Calculated properties

## Ba2BiNbO6 (space group P4/mmm, no. 123), keeping the Sr2BiNbO6 lattice
WC results
density of states within about 0.2 eV of the Fermi level: 0.121 states/eV per atom

## PdAg3Sn4 (space group P2/m, no. 10)
DFT-PBEsol results
density of states within about 0.2 eV of the Fermi level: 0.350 states/eV per atom

## Zr2InC MAX phase, +1.5% isotropic strain within the (0001) plane
DFT (LDA) results
density of states within about 0.2 eV of the Fermi level: 0.293 states/eV per atom
energy relative to the unstrained cell: 7.282 meV/atom
mean in-plane stress, positive in tension: 4.325 GPa

## Pd (space group Fm-3m)
SCAN results
density of states within about 0.2 eV of the Fermi level: 2.013 states/eV per atom
mean Fermi velocity: 3.013 10⁵ m/s

## Ba2RuTaO6 (space group Fm-3m, no. 225)
DFT-PBE results
density of states within about 0.2 eV of the Fermi level: 0.337 states/eV per atom
spin polarisation near the Fermi level: -82.96 %
largest spin moment on one atom: 0.778 μB

## Zr2TiVSi4 (space group Pmm2, no. 25), under an applied pressure of 6 GPa
DFT (r2SCAN) results
density of states within about 0.2 eV of the Fermi level: 0.459 states/eV per atom

## rock-salt lanthanum monosulphide
DFT-PBEsol results
density of states within about 0.2 eV of the Fermi level: 0.541 states/eV per atom
mean Fermi velocity: 7.314 10⁵ m/s

## Hf3ZrCN3 (space group Pm, no. 6), under uniaxial strain of +2.4% in the [100] direction
DFT-PBEsol results
density of states within about 0.2 eV of the Fermi level: 0.268 states/eV per atom
energy relative to the unstrained cell: 10.51 meV/atom
uniaxial stress, positive in tension: 12.27 GPa

## FeNiB (space group Ima2, no. 46)
WC results
density of states within about 0.2 eV of the Fermi level: 0.782 states/eV per atom
spin polarisation near the Fermi level: -32.77 %
largest spin moment on one atom: 1.793 μB

## ordered Sn0.375Si0.625 (space group P3m1, no. 156)
LAK results
density of states within about 0.2 eV of the Fermi level: 0.152 states/eV per atom

## LiAgSnSb2 (space group P-4m2, no. 115)
SCAN results
density of states within about 0.2 eV of the Fermi level: 0.172 states/eV per atom

## ordered InP0.5Sb0.5 (space group R3m, no. 160), +2% isotropic strain within the (0001) plane
LDA (VWN) results
remark: doubtful
density of states within about 0.2 eV of the Fermi level: 0.076 states/eV per atom